Calculated properties

At the PBEsol level, SnGe2 (space group C2/m) shows a minimum interatomic distance excluding H atoms of 2.466 Å.

At the PBEsol level, GeSi2 (space group C2/m) shows a minimum interatomic distance excluding H atoms of 2.350 Å.

According to PBEsol, GeSi3 (space group P2/m) has a minimum interatomic distance excluding H atoms of 2.328 Å.

According to PBEsol, Sn2SiGe3 (space group Cm) has a minimum interatomic distance excluding H atoms of 2.410 Å.